First-principles data

Within PBE+D3, a sheet of BiSbSeTe2 (P21/m) (2 layers) is found to have a hole effective mass (harmonic mean over directions) of 0.413 mₑ.

Ge2 O6 Ti1 Zr1 (I4mm) was studied in GGA-PBE, where its hole effective mass (harmonic mean over directions) equals 0.734 mₑ.

Within r2SCAN+rVV10, a 2D form of Bi3 Sb1 Se1 Te5 (Cm) (2-layer) (remark: doubtful) is found to have a hole effective mass (harmonic mean over directions) of 2.037 mₑ.

Within GGA-PBE, La1 O8 Sc1 Ta2 (I-4) (remark: doubtful) is found to have a hole effective mass (harmonic mean over directions) of 1.832 mₑ.

Within PBE+D3(BJ), Ag1 Br8 Ga2 Na1 (Amm2) is found to have a hole effective mass (harmonic mean over directions) of 3.123 mₑ.

Within optB88-vdW, a 2D form of γ-InSe (2-layer) is found to have a hole effective mass (harmonic mean over directions) of 2.338 mₑ.

Within DFT-LDA, Ge1 Sb2 Se4 (R3m) (remark: doubtful: the gap is so narrow that the bands may be inverted) is found to have a hole effective mass (harmonic mean over directions) of 0.114 mₑ.

Within DFT-LDA, Bi1 O8 P2 Sb1 (Pm) is found to have a hole effective mass (harmonic mean over directions) of 0.826 mₑ.

2H-WTe2 was studied in LDA (VWN), where its hole effective mass (harmonic mean over directions) equals 0.479 mₑ.

A 2D form of Sb2 Se2 Te1 (R-3m) (1L nanosheet) was studied in PBE+D3, where its hole effective mass (harmonic mean over directions) equals 0.664 mₑ.

Ge5 N8 Si1 (I-4) was studied in GGA-PBE (remark: doubtful), where its hole effective mass (harmonic mean over directions) equals 1.481 mₑ.

Within GGA-PBE, Ga2 Se1 Te2 (Cc) is found to have a hole effective mass (harmonic mean over directions) of 0.367 mₑ.

Ge3 O8 Si1 (C2) was studied in GGA-PBEsol, where its hole effective mass (harmonic mean over directions) equals 2.829 mₑ.

Within GGA-PBEsol, B4 Br1 Cl1 La2 O8 (P1) (remark: doubtful) is found to have a hole effective mass (harmonic mean over directions) of 2.130 mₑ.

Within GGA-PBE, Sn9Pb3O16 (C222) is found to have a hole effective mass (harmonic mean over directions) of 0.862 mₑ.

Ag3 Ge2 Na1 S6 (P1) was studied in GGA-PBE, where its hole effective mass (harmonic mean over directions) equals 1.515 mₑ.

Within r²SCAN, Ga3InN4 (Cm) is found to have a hole effective mass (harmonic mean over directions) of 0.430 mₑ.

Within PBE+D3(BJ), Al1 As2 Br2 Nb1 (Pm) (remark: doubtful: the gap is so narrow that the bands may be inverted) is found to have a hole effective mass (harmonic mean over directions) of 0.686 mₑ.

Within GGA-PBE, Al2 N6 Sc3 Y1 (Pm) is found to have a hole effective mass (harmonic mean over directions) of 0.476 mₑ and a formation energy referenced to the P2/m phases of YSc5N6 and YAl5N6 of 74.69 meV per atom.

Within r2SCAN+rVV10, Pb1 S1 Sn1 Te1 (R3m) (remark: doubtful: the gap is so narrow that the bands may be inverted) is found to have a hole effective mass (harmonic mean over directions) of 0.081 mₑ.

Within PBE+D3(BJ), InGaAl6As8 (P1) is found to have a hole effective mass (harmonic mean over directions) of 0.196 mₑ.

Within r²SCAN, a 2D form of P2 Pd3 S8 (P-3m1) (2-layer) is found to have a hole effective mass (harmonic mean over directions) of 1.165 mₑ.

Within GGA-PBE, SrPbHfTiO6 (I-4) (remark: doubtful) is found to have a hole effective mass (harmonic mean over directions) of 1.305 mₑ.

Cs4 I12 Pb3 Sn1 (Im-3m) was studied in optB88-vdW, where its hole effective mass (harmonic mean over directions) equals 0.129 mₑ.

Within revTPSS, RbNaS3 (Cmc21) is found to have a hole effective mass (harmonic mean over directions) of 3.008 mₑ.

Within r²SCAN, Ge2 N4 Sn1 (R3m) (remark: doubtful) is found to have a hole effective mass (harmonic mean over directions) of 1.140 mₑ.

Within r²SCAN, a 2D form of Cd1 Cl2 (R-3m) (1L nanosheet) is found to have a hole effective mass (harmonic mean over directions) of 1.083 mₑ.

In1 N6 Sc5 (C2/m) was studied in r²SCAN, where its hole effective mass (harmonic mean over directions) equals 0.391 mₑ.

Within revPBE, TiGeN2O (Cc) is found to have a hole effective mass (harmonic mean over directions) of 1.973 mₑ.

A sheet of rucklidgeite (PbBi2Te4) (R-3m) (1 layer) was studied in optB86b-vdW, where its hole effective mass (harmonic mean over directions) equals 0.275 mₑ.

Ca1 Cl1 F1 (P3m1) was studied in PBE+D3(BJ), where its hole effective mass (harmonic mean over directions) equals 2.325 mₑ.

A 2D form of Hf2 S2 Se4 Zr1 (Cm) (1L nanosheet) was studied in r2SCAN+D3(BJ), where its hole effective mass (harmonic mean over directions) equals 0.221 mₑ.